Task: estimate the PBE+D3(BJ) result for a neutral In monovacancy (site 3 of 4) in In4TeSe2S [R3m] (32-atom supercell).
Answer: mean outward shift of the defect site's first shell of neighbours -0.733 Å and largest shift of a host atom 1.320 Å

Task: estimate the r2SCAN result for a neutral O monovacancy (next to 6 Mg) in Mg2ZnO3 (magnesium zinc oxide) [P-3m1] (24-atom supercell).
Answer: mean outward shift of the defect site's first shell of neighbours 0.014 Å and largest shift of a host atom 0.014 Å

Task: estimate the r2SCAN result for a neutral S antisite on the Cu site in CuGaS2 (copper gallium sulfide) [P4/mmm] (32-atom supercell).
Answer: mean outward shift of the defect site's first shell of neighbours 0.042 Å and largest shift of a host atom 0.320 Å

Task: estimate the PBE result for a neutral Zn monovacancy in ZnIn2Se4 (zinc indium selenide) [I-4] (-1% biaxial strain in the (001) plane, 35-atom supercell).
Answer: mean outward shift of the defect site's first shell of neighbours -0.149 Å and largest shift of a host atom 0.159 Å

Q: What does LDA give for a neutral Ga antisite on the As site in luzonite-type In0.75Ga0.25As [P-43m] (32-atom supercell)?
A: The mean outward shift of the defect site's first shell of neighbours is -0.028 Å and the largest shift of a host atom is 0.062 Å.

Task: estimate the PBE result for a neutral P monovacancy (site 2 of 4) in ordered Ga0.75Al0.25P [P3m1] (32-atom supercell).
Answer: mean outward shift of the defect site's first shell of neighbours -0.091 Å and largest shift of a host atom 0.255 Å

Q: What does PBE give for a neutral Sn vacancy in Sn2SiGeO8 [Immm] (24-atom cell)?
A: The mean outward shift of the defect site's first shell of neighbours is 0.092 Å and the largest shift of a host atom is 0.147 Å.

Q: What does PBE+D3(BJ) give for a neutral W monovacancy in ordered W0.5Mo0.5S2 [P-6m2] (24-atom supercell)?
A: The mean outward shift of the defect site's first shell of neighbours is -0.001 Å and the largest shift of a host atom is 0.078 Å.

Task: estimate the r2SCAN result for a neutral Al monovacancy (site 5 of 6) in GaAl6P7 (gallium aluminum phosphide) [Cm] (42-atom supercell).
Answer: mean outward shift of the defect site's first shell of neighbours 0.006 Å and largest shift of a host atom 0.032 Å

Task: estimate the PBEsol result for a neutral Na antisite on the Ca site in Na3CaLuSe4 (sodium calcium lutetium selenide) [P-43m] (36-atom supercell).
Answer: mean outward shift of the defect site's first shell of neighbours -0.007 Å and largest shift of a host atom 0.135 Å

Q: What does PBEsol give for a neutral W antisite on the Mo site in ordered W0.5Mo0.5O3 [P4/nmm] (32-atom supercell)?
A: The mean outward shift of the defect site's first shell of neighbours is 0.006 Å and the largest shift of a host atom is 0.013 Å.

Task: estimate the r2SCAN result for a neutral O monovacancy (site 2 of 2) in YInO3 (yttrium indium oxide) [R32] (30-atom supercell).
Answer: mean outward shift of the defect site's first shell of neighbours -0.046 Å and largest shift of a host atom 0.201 Å